With DFT-PBEsol, we obtain for Sc2Ga3AlN6 (space group C2/m) (remark: without LO-TO splitting) a maximum zone-center phonon frequency (no LO-TO splitting) of 678 cm⁻¹.